Calculated properties

AM05 predicts that L12 Au3Pt (space group Pm-3m) (remark: doubtful: it includes the strain energy of another functional's geometry) has a mixing energy relative to Pt and Au in the Fm-3m structure of 39.11 meV per atom.